Computed values

| Crystal | Symmetry | Case | Method | Remark | Result |
|---|---|---|---|---|---|
| net deposition reaction Ti(C<sub>6</sub>H<sub>6</sub>)<sub>2</sub> (g) + 1⁄2 Si<sub>2</sub>H<sub>6</sub> (g) -> TiSi (s) + 2 C<sub>6</sub>H<sub>6</sub> (g) + 3⁄2 H<sub>2</sub> (g) | - | - | optB88-vdW//rev-vdW-DF2 | this method missed its lab check, putting depositions too far uphill | reaction energy without zero-point or thermal corrections -1.61 eV; Gibbs free energy of reaction at 200 °C and 1 bar partial pressure of each gas -2.73 eV; Gibbs free energy of reaction at 300 °C and 1 bar partial pressure of each gas -2.95 eV; Gibbs free energy of reaction at 400 °C and 1 bar partial pressure of each gas -3.18 eV |
| 4H-SiC | P63mc | Al on Si's site next to Al on Si's site, 4H polytype, charge 0, spin 1, on the quasi-cubic site of Si and the quasi-cubic site of Si, about Cs symmetry, nucleus: Si with 4 C at 1.86 to 1.90 Å, 3.75 Å from the atom with the most spin | hybrid DFT (HSE06) | the ground state is unsure; probably depends on the cell's size; the isotropic part lacks core polarization | isotropic HFCC of ²⁹Si 9.89 MHz; anisotropic part b of the silicon-29 hyperfine interaction (where A∥ = a + 2b) -0.44 MHz |
| gaseous GeH3(iPr) | - | name: isopropylgermane | binary-encounter-Bethe (BEB) theory on G0W0 levels//ωB97X-D3(BJ) | not checked against measurements | electron-impact total ionization cross section (TICS) at 12 eV 0.257 Å²; electron-impact total ionization cross section (TICS) at 15 eV 1.87 Å²; electron-impact total ionization cross section (TICS) at 20 eV 5.22 Å²; electron-impact total ionization cross section (TICS) at 30 eV 9.90 Å²; electron-impact total ionization cross section (TICS) at 50 eV 13.3 Å²; electron-impact total ionization cross section (TICS) at 70 eV 13.7 Å² |
| defect complex of N_O and H near the interface of amorphous Al<sub>2</sub>O<sub>3</sub> on amorphous InGa<sub>3</sub>Zn<sub>2</sub>O<sub>8</sub> | - | 2.5 Å into the amorphous InGa3Zn2O8 from interface 1 | HISS | one site in one model; includes a wider rearrangement of the stack; an unsure charge correction; the passivant doesn't stay bonded at the defect; not checked against measurements | passivation reaction energy at the midgap Fermi level of amorphous InGa<sub>3</sub>Zn<sub>2</sub>O<sub>8</sub>, chemical potential set by H<sub>2</sub> molecules (negative if exothermic) -2.36 eV |
| gas-phase dissociative ionization e⁻ + CuF(hfac) → CuF⁺ + hfac + 2 e⁻ | - | hfac: hexafluoroacetylacetonato | PBE0-D3(BJ)//ωB97X-D3(BJ) | not checked against measurements | thermodynamic threshold (T = 0 K) 13.66 eV |
| tantalum nitride TaN | P-6m2 | cleavage fracture along a (10-10) sheet of O_i defects, WC-type structure, 2.95 O per nm² or 1 per 4 primitive cells of the plane, neutral cell, cut between atomic planes 1.70 Å apart, with N outermost on one side and Ta on the other | r²SCAN+rVV10 on r²SCAN geometries | not checked against measurements; r2SCAN probably overstates the clean faces' magnetism; the clean faces are a reconstruction, which may need heat to form | change in relaxed ideal work of fracture per O atom (energy at the new surface minus that in the bulk, negative if embrittling) -2.14 eV; relaxed (W<sub>sep</sub> − W<sub>sep</sub>,pure)/W<sub>sep</sub>,pure -20.5 %; relaxed work of separation W<sub>sep</sub> (both surfaces combined) 3.93 J/m2 |
| amorphous InGaZn<sub>4</sub>O<sub>7</sub> with an amorphous HfO<sub>2</sub> overlayer | - | O atom (bonded to 1 Ga at 1.88 Å, 2 Zn at 1.97 to 2.02 Å and 1 Hf at 2.30 Å; 2.6 Å from the defect's centre; 0.8 Å into the amorphous InGaZn4O7 from the interface) at an O vacancy with added F (charge +1; 1.8 Å into the amorphous HfO2 from the interface) in a stack | r²SCAN ΔSCF on HSE06 geometries | atoms' shifts narrowly missed their lab check; one small model of the interface | ΔBE (O 1s, same atom, with defect minus without) 0.31 eV |
| tetragonal (P42/nmc) phase of Hf<sub>0.5</sub>Zr<sub>0.5</sub>O<sub>2</sub> doped with Sr on 3.12% of cation sites, with 1.56% of the O sites vacant for charge compensation | - | clamped to the polar phase's (001) plane at -3% biaxial strain, in its own lowest orientation, one quasi-random Zr16Hf15SrO63 cell | r²SCAN+rVV10 | - | d<sub>mean</sub>(Hf), bond length 2.115 Å |
| gas-phase reaction MoH2Cp2 + SiF(OSiH3)3 → MoH2CpF + Si(OSiH3)3(cyclo[CHCHCHCHCH]) | - | second reactant: a molecular model of a fluoride; surface modeled: silica | PW6B95-D3(BJ)//ωB97X-D3(BJ) | not checked against measurements; the saddle lies below the separated products | enthalpy of the singlet transition state relative to the separated reactants at 298 K 187.7 kJ/mol |
| α-Al<sub>2</sub>O<sub>3</sub>(0001) (hydroxylated, bridging OH: 15.3 nm⁻²) | - | band of the bend of OH bonded to two Al (mixed with the symmetric Mo-O stretch of O bonded to two Al and Mo; the 3rd highest in wavenumber of 3 such; 2 modes per cell) at the reacting site after the step O-H* + (O)2MoF4* → (O)3MoF3* + HF (earlier: MoF6 binds at O-H and loses F as HF, then the grafted group loses F as HF to another O-H), 1.4 nm² cell | r²SCAN+rVV10 | the product may have lower forms | relative weight of the specified vibration in the band 62 % |
| tantalum aluminum carbide Ta<sub>2</sub>AlC | P6<sub>3</sub>/mmc | vacancy-mediated Li diffusion, on Al's site, paired with a vacancy of Al | PBEsol on r²SCAN geometries | not checked against measurements; activation energies built on it missed their lab check | migration barrier within the (001) plane 0.82 eV; maximum saddle-point energy of the dopant-moving jumps, with the lowest dopant–vacancy pair as zero 0.82 eV |
| gallium zinc oxide (amorphous, 2 Ga per 1 Zn) | - | O atom (bonded to 2 Ga and 1 Zn; to 2 Ga without the defect; 3.13 Å from the defect) at interstitial H (charge -1; as H on metal; nearest metals Zn at 1.7 Å, Ga at 1.7 Å, Ga at 3.2 Å, Ga at 3.3 Å and Ga at 3.4 Å) | HSE06 on r²SCAN geometries | such values missed their lab check; a learned potential made the glass; usually not the lowest form at this charge; includes a lasting rearrangement of the glass | ¹⁷O QCC (C_Q) 5.41 MHz |